r²SCAN+SOC predicts that negative charge carriers (e⁻) in orthorhombic BeSnAsP (space group I212121, orthorhombic) (remark: The undoped crystal's own electrons and holes change the coefficient by 10 μV/K or more up to 10¹⁸ per cm³ at 900 K, and the second set's often at heavier doping and lower temperature too. Those values hang on the gap, and on giving electrons and holes the same relaxation time. r2SCAN usually makes a gap too narrow. HSE06 gives these bands a gap of 1.33 eV) has a thermoelectric power at 900 K and a carrier density of 1e+18 cm⁻³ of -589 μV K⁻¹, a thermoelectric power at 900 K and a carrier density of 1e+19 cm⁻³ of -430 μV K⁻¹, a thermoelectric power at 900 K and a carrier density of 1e+20 cm⁻³ of -246 μV K⁻¹ and a thermoelectric power at 900 K and a carrier density of 1e+21 cm⁻³ of -126 μV K⁻¹. HSE06+SOC gives negative charge carriers (e⁻) in orthorhombic Ba2Ta2O7 (space group Cmcm, orthorhombic) a thermoelectric power at 900 K and a carrier density of 1e+18 cm⁻³ of -717 μV K⁻¹, a thermoelectric power at 900 K and a carrier density of 1e+19 cm⁻³ of -519 μV K⁻¹, a thermoelectric power at 900 K and a carrier density of 1e+20 cm⁻³ of -324 μV K⁻¹ and a thermoelectric power at 900 K and a carrier density of 1e+21 cm⁻³ of -146 μV K⁻¹.